DFT results

* slab of hexagonal wurtzite Ga0.67Sc0.33N(0001) in contact on both sides with the (0001) surface of short-circuited rhenium electrodes, 8 cation planes thick, ordered alloy with zigzag chains of the rarer cation, hcp Re strained to fit the film, single domain, at the interface that the polarization points away from: r2SCAN+rVV10 (remark: not checked against measurements; an interface reacted) areal density of Sc(film)–Re(electrode) contacts 10.6 per nm², shortest contact distance between film Sc and electrode Re atoms 2.93 Å, average contact length d_avg from scandium in the film to rhenium in the electrode 2.99 Å